When PbTe2 (100) [I4/mcm, no. 140] (3.4 Å film) is calculated with PET-MAD-S 1.6 (machine-learned potential), the surface energy is 0.39 J/m2.